Simulation summary

| crystal | symmetry | method | result |
|---|---|---|---|
| cubic Ba$_{4}$GaNb$_{3}$O$_{12}$ | Im$\bar{3}$m | r2SCAN meta-GGA | mean Bader charge (Ba) 1.58 e; mean Bader charge (Ga) 1.99 e; mean Bader charge (Nb) 2.58 e; mean Bader charge (O) -1.34 e |
| hexagonal Ba$_{2}$Sr$_{3}$GaAl$_{5}$ | P$\bar{6}$m2 | r2SCAN meta-GGA | mean Bader charge (Ba) 1.02 e; mean Bader charge (Sr) 1.24 e; mean Bader charge (Ga) -2.05 e; mean Bader charge (Al) -0.74 e |
| monoclinic Dy$_{12}$C$_{6}$I$_{17}$ | C2/c | r²SCAN+rVV10 | mean Bader charge (Dy) 1.71 e; mean Bader charge (C) -1.46 e; mean Bader charge (I) -0.69 e |
| BaNiIrSi2 | I-4m2 | r2SCAN meta-GGA | mean Bader charge (Ba) 1.27 e; mean Bader charge (Ni) -0.23 e; mean Bader charge (Ir) -1.98 e; mean Bader charge (Si) 0.47 e |
| Co2PtNb4Se12 | C2/m | r²SCAN+rVV10 | mean Bader charge (Co) 0.26 e; mean Bader charge (Pt) -0.07 e; mean Bader charge (Nb) 1.61 e; mean Bader charge (Se) -0.57 e |
| CaNi2Si2 | I4/mmm | r2SCAN meta-GGA | mean Bader charge (Ca) 1.38 e; mean Bader charge (Ni) -0.56 e; mean Bader charge (Si) -0.14 e |
| orthorhombic ZrSi$_{2}$ | Pnma | r2SCAN meta-GGA | mean Bader charge (Zr) 1.47 e; mean Bader charge (Si) -0.73 e |
| RbK2Tl3Br6 | C2/m | r²SCAN+rVV10 | mean Bader charge (Rb) 0.83 e; mean Bader charge (K) 0.84 e; mean Bader charge (Tl) 0.67 e; mean Bader charge (Br) -0.75 e |
| tetragonal La$_{3}$AgIn$_{12}$ | P4/mmm | r2SCAN meta-GGA | mean Bader charge (La) 1.24 e; mean Bader charge (Ag) -0.27 e; mean Bader charge (In) -0.29 e |
| orthorhombic Nb$_{2}$NiTe$_{5}$ | Cmcm | r²SCAN+rVV10 | mean Bader charge (Ni) -0.16 e; mean Bader charge (Nb) 1.29 e; mean Bader charge (Te) -0.48 e |
| monoclinic Ca$_{4}$PtCu | C2/c | r2SCAN meta-GGA | mean Bader charge (Ca) 1.18 e; mean Bader charge (Pt) -2.33 e; mean Bader charge (Cu) -2.40 e |
| rhombohedral YMo$_{6}$Te$_{8}$ | R$\bar{3}$ | r²SCAN+rVV10 | mean Bader charge (Y) 1.84 e; mean Bader charge (Mo) 0.57 e; mean Bader charge (Te) -0.65 e |